{"formula": "tetragonal Al3Rh2P", "sg": "No. 115", "case": "element: Rh", "xc": "r²SCAN", "mean screening shift of Rh 3d5/2 [eV]": 0.52}